Simulation summary

ωB97X-D3(BJ) predicts that gaseous Zr(OtBu)4⁺ (doublet, cation of: tetrakis(tert-butoxo)zirconium) has a Hirshfeld charge on the Zr atom of 0.84 e, a least positive Hirshfeld charge on one tert-butoxo ligand of -0.09 e, a most positive Hirshfeld charge on one tert-butoxo ligand of 0.41 e, a Hirshfeld spin population on the Zr atom of 0.01, a lowest Hirshfeld spin population on one tert-butoxo ligand of 0.00 and a highest Hirshfeld spin population on one tert-butoxo ligand of 0.96.
ωB97X-D3(BJ) gives gaseous ZrHCl2⁻ (triplet, anion of: dichlorohydridozirconium) (remark: a ground state's spin is unsure) a Hirshfeld charge on the Zr atom of 0.01 e, a Hirshfeld charge on the H atom of -0.27 e, a Hirshfeld charge on each Cl atom of -0.37 e, a Hirshfeld spin population on the Zr atom of 1.87, a Hirshfeld spin population on the H atom of 0.04 and a Hirshfeld spin population on each Cl atom of 0.04.
ωB97X-D3(BJ) predicts that gaseous ZrCl(NMe2) (name: chloro(dimethylamido)zirconium) (remark: a ground state's spin is unsure) has a Hirshfeld charge on the Zr atom of 0.40 e, a Hirshfeld charge on the Cl atom of -0.27 e, a Hirshfeld charge on the dimethylamido ligand of -0.13 e, a Hirshfeld spin population on the Zr atom of 1.89, a Hirshfeld spin population on the Cl atom of 0.04 and a Hirshfeld spin population on the dimethylamido ligand of 0.08.
ωB97X-D3(BJ) predicts that gaseous Zr(MeCp)2⁺ (doublet, cation of: bis(methylcyclopentadienyl)zirconium) has a Hirshfeld charge on the Zr atom of 0.64 e, a Hirshfeld charge on each methylcyclopentadienyl ligand of 0.18 e, a Hirshfeld spin population on the Zr atom of 0.79 and a Hirshfeld spin population on each methylcyclopentadienyl ligand of 0.11.
ωB97X-D3(BJ) predicts that gaseous Zr(OiPr)⁻ (triplet, anion of: isopropoxozirconium) has a Hirshfeld charge on the Zr atom of -0.62 e, a Hirshfeld charge on the isopropoxo ligand of -0.38 e, a Hirshfeld spin population on the Zr atom of 1.96 and a Hirshfeld spin population on the isopropoxo ligand of 0.04.
ωB97X-D3(BJ) gives gaseous Zr(NH2)⁻ (triplet, anion of: amidozirconium) a Hirshfeld charge on the Zr atom of -0.66 e, a Hirshfeld charge on the amido ligand of -0.34 e, a Hirshfeld spin population on the Zr atom of 1.96 and a Hirshfeld spin population on the amido ligand of 0.04.
ωB97X-D3(BJ) gives gaseous ZrCl3(dmp) (name: trichloro(3-dimethylaminopropyl)zirconium) a Hirshfeld charge on the Zr atom of 0.56 e, a least positive Hirshfeld charge on one Cl atom of -0.23 e, a most positive Hirshfeld charge on one Cl atom of -0.21 e and a Hirshfeld charge on the 3-dimethylaminopropyl ligand of 0.09 e.
ωB97X-D3(BJ) gives gaseous ZrCl3(OCH2CF3) (name: trichloro(2,2,2-trifluoroethoxo)zirconium) a Hirshfeld charge on the Zr atom of 0.70 e, a Hirshfeld charge on each Cl atom of -0.18 e and a Hirshfeld charge on the 2,2,2-trifluoroethoxo ligand of -0.15 e.